compound & space group & case & theory & remark & result \\
\hline
the reaction Al(CH3CH(CH2)CH3)2(Me-amd)* → Al(CH3CH(CH2)CH3)(Me-amd)* + CH3CH(CH2)CH3* on Al/Ru-terminated RuAl(110) & - & Me-amd: N,N'-dimethylacetamidinate & r2SCAN+rVV10//rev-vdW-DF2 & the same calculation in rev-vdW-DF2 missed its lab check; the slab's lower magnetic state isn't used & activation energy from the adsorbed reactant 0.53 eV; transition-state energy referenced to the vapor-phase reactant -2.58 eV \\
Ga$_2$O$_3$ (amorphous) & - & one Ar atom, at one cell's bottleneck, centred 2.05 Å from the nearest atom of the undisturbed glass, closest contact Ar to Ga 2.48 Å, at the transition state & r2SCAN+rVV10 & a learned potential made the glass; bonds of the glass change; one of the path's saddles is unconfirmed, so the barrier may be too low; a lower path may be missing & net charge on the Ar atom by Bader partitioning -0.04 e; maximum displacement d$_{max}$ of any glass atom 1.09 Å; host strain energy 1.93 eV; residual strain energy E$_{strain}$ after removing the gas 0.04 eV \\
amorphous In-Zn oxide (In:Zn = 1:1) & - & Zn atom (bonded to 6 O; 3.74 Å from the defect) at an O vacancy with one H 2.3 Å away (charge -1; as H on metal; the missing O was bonded to 1 In and 3 Zn; the metals nearest to the vacant site are In at 1.9 Å, Zn at 2.0 Å, Zn at 2.2 Å, Zn at 2.2 Å and In at 3.0 Å) & r2SCAN meta-GGA & such values missed their lab check; a learned potential made the glass; it may ionize in a larger cell; metals trap two of the electrons, and in HSE06 such forms are almost never as stable as charge +1 & ⁶⁷Zn C_Q 10.8 MHz; η (EFG) 0.49 \\
a-In-Ga-O (cation ratio In:Ga = 1:1) & - & O atom (bonded to 2 In and 1 Ga; to 3 In and 1 Ga without the defect; 3.09 Å from the defect) at an O vacancy (charge +2; the missing O was bonded to 1 In and 2 Ga; nearest metals Ga at 1.8 Å, Ga at 2.3 Å, In at 2.5 Å, In at 3.1 Å and In at 3.4 Å) & HSE06 on r2SCAN geometries & such values missed their lab check; a learned potential made the glass & ¹⁷O quadrupolar coupling constant C_Q 4.96 MHz \\
a shorted capacitor of wurtzite Al0.75Y0.25N (0001) between B-ended ZrB2(0001) electrodes & - & 8 cation planes thick, ordered alloy with zigzag chains of the rarer cation, AlB2-type ZrB2 strained to fit the film, abrupt single-domain model & TASK on r2SCAN+rVV10 geometries & the same calculation in HSE06 missed its lab check; the electrode is strained by up to 5.6% & n-type Schottky barrier with polarisation pointing away from the interface 1.72 eV; electron Schottky barrier height with polarization pointing toward the interface 2.88 eV; hole Schottky barrier height with polarization pointing away from the interface 2.58 eV; Φ$_p$ (P pointing toward the interface) 1.42 eV \\
IrSi & No. 62 & vacancy-assisted Rh migration, on Ir's site, paired with a vacancy of Ir, axes b < a < c & RPBE on r2SCAN geometries & not checked against measurements; an upper bound; activation energies built on it missed their lab check & E$_m$ along [010] 2.56 eV; upper bound on the migration barrier for three-dimensional diffusion 2.73 eV; energy of the highest solute–vacancy exchange transition state above the lowest-energy solute–vacancy pair 2.34 eV \\
aqueous cleavage of the Ti-N bond of Ti(OH)3-NHTi(OH)3 (a cluster model of the oxidised surface of a nitride of Ti) by oxalic acid & - & 3 further explicit waters, etchant at 1 mol/L, a path on which the metal first binds the new group & r2SCAN-D4/SMD//B3LYP-D4 & this method missed its lab check; the metal has fewer neighbors than in many solids, so may react far more easily than its film; the metal may hold too few waters; ωB97M-V's barriers on metals are below measured ones; forms with a further bridge, which can be much lower, were left out & effective activation Gibbs energy at 25 °C (maximum rise above the lowest preceding minimum, reactants included) 33.8 kJ mol⁻¹; per-bond log10 TST rate (rate in s⁻¹) for 1 M etchant at T = 25 °C 6.9 \\
bare TiN(100) slab & - & one impact of a neutral 25 eV Kr atom, incident along the normal, aimed at a point 0.1 Å from the highest Ti atom, on a line that passes 0.10 Å from Ti 0.2 Å below the top and 0.10 Å from N 2.2 Å below the top, slab at 0 K, depths below the host's highest atom, negative above it & r2SCAN molecular dynamics & one trajectory, not a mean & projectile depth position (t = 1.3 fs) -4.20 Å; projectile depth position (t = 9.8 fs) -3.55 Å; projectile depth position (t = 18.4 fs) -2.90 Å; projectile depth position (t = 27 fs) -2.25 Å; projectile depth position (t = 36.1 fs) -1.61 Å; projectile depth position (t = 40.5 fs) -1.37 Å \\
the reaction Ru(EtCp)(dmpd)* → Ru(CH3C(CH)CHC(CH2)CH3)(EtCp)* + H* on Ru(10-15) precovered with 1.2 (EtCp) per nm² & - & 1.69 nm² cell, dmpd: 2,4-dimethylpentadienyl & optB88-vdW//rev-vdW-DF2 & the same calculation in rev-vdW-DF2 missed its lab check on clean surfaces' barriers & activation energy from the adsorbed reactant 0.38 eV; transition-state energy referenced to the vapor-phase reactant -3.49 eV; ΔE$_{TS}$ relative to the clean surface (gas-phase reference for both) 0.31 eV \\
clean silicon (111) surface with its 2×2 adatom–rest-atom reconstruction & - & Cl atom (in BCl2; bonded to B; one of 2 alike) of reacted BCl3 (split into BCl2 (on Si) and Cl (on Si)), coverage 0.65 per nm² & HSE06 ΔSCF on r2SCAN+rVV10 geometries & its lab check passed, but had no case like this; the real surface's full reconstruction is left out; other products may be lower; less sure, as electrons probably drifted into a level that the hole pulls down & E$_B$(Cl 2p3/2) (adsorbate-free surface E$_{vac}$ = 0, calibrated to one experimental line) 204.61 eV \\
CuAl & No. 12 & Vac$_\text{Cu}$–N$_\text{i}$, vacancy on the 2a Cu site, cell with β = 125° & RPBE + defect scattering theory & not checked against measurements & Δρ$_0$,avg/c in the dilute limit 24.5 μΩ cm per at.% \\
monoclinic HfO2 & P21/c & La on Hf's site next to Ta on Hf's site, charge +1, spin 1/2, about C1 symmetry, nucleus: Ta with 7 O at 1.89 to 2.23 Å, part of the defect, 3.91 Å from the atom with the most spin & DD-PBE0 on HSE06 geometries & transition-metal guests' couplings missed their lab check; the PAW potential made test molecules' isotropic parts too large; the isotropic part lacks core polarization & Fermi contact term of the ¹⁸¹Ta hyperfine coupling -0.96 MHz \\
a Ge dangling bond (backed by three O) near the interface of GeO2 on Ge(001) & - & 3.7 Å into the amorphous GeO2 from interface 2, total charge 0, reaction: Ge-Cl + H2O → Ge-OH + HCl & r2SCAN+rVV10 & one path at one site in one model; an end point may not be fully relaxed; not checked against measurements & initial-state energy E$_{IS}$ referenced to the isolated neutral passivated dangling bond and H$_2$O(g) -0.30 eV; transition state (TS) energy with the non-interacting neutral passivated defect and H$_2$O gas molecule as the reference 0.35 eV; relative energy of the final state (zero = neutral passivated site alone + H$_2$O gas) -0.55 eV \\
bare Au(111) & - & ordered monolayer of the thiol C11H24OS (R-SH → RS* + ½ H2, R = 11-hydroxyundecyl), 5.49 molecules per nm², 2 per cell & rev-vdW-DF2 & not checked against measurements; without the metal adatoms that real thiolates bind; without the herringbone reconstruction & average reaction energy per adsorbate (uncoated surface and gas as reference, negative = favourable) -1.42 eV; reaction energy per unit area relative to the uncoated surface and gas-phase molecules (negative = favorable) -7.8 eV/nm² \\
β-Si3N4(0001) with 6.0 OH and 6.0 NH per nm² & - & etch step (*N)2Si(OH)2 + H2O(g) → (*N)Si(OH)3 + *NH (H2O breaking the Si-N back bond; once the site has reacted with 1 H2O; the site also has a dative bond to *NH2), 1.50 nm² cell & transition-state theory on HSE06-D3(BJ)//r2SCAN+rVV10 & r2SCAN+rVV10 missed its lab check on barriers; a higher saddle may lie on the way; includes the relief of any strain from the step before; the surface is metastable, as it has a lower form & log10 reaction rate (s⁻¹ per free site, from gas, 1 Torr, 250 °C) -4.2; log10 reaction rate (s⁻¹ per free site, from gas, 1 Torr, 600 °C) -1.8; decadic logarithm of the barrier-crossing rate constant in s⁻¹ from the adsorbed state at 25 °C -9.1; decadic logarithm of the barrier-crossing rate constant in s⁻¹ from the adsorbed state at 250 °C 0.1; decadic logarithm of the barrier-crossing rate constant in s⁻¹ from the adsorbed state at 600 °C 5.0 \\
Al$_3$O$_3$N (amorphous) & - & one triplet O2 molecule, at one cell's bottleneck, in a ring of 5 Al and 5 O atoms, centred 1.22 Å from the nearest atom of the undisturbed glass, closest contact O to O 1.98 Å, at the transition state & r2SCAN+rVV10 & a learned potential made the glass; bonds of the glass change; the search can miss sites where the gas takes an electron or reacts; for the intact gas, which may also react with the glass; the gas is partly an ion, which semilocal DFT favours; some of the gas's spin passes to the glass; a lower path may be missing & highest harmonic vibrational wavenumber of the guest in the rigid glass 1120 cm⁻¹; 2nd highest guest harmonic frequency in the frozen-host approximation 510 cm⁻¹; ω$_{harm}$ of the guest (3rd highest mode, fixed host) 370 cm⁻¹; 4th highest harmonic frequency of the guest (host atoms fixed) 300 cm⁻¹; 5th highest harmonic frequency of the guest (host atoms fixed) 270 cm⁻¹ \\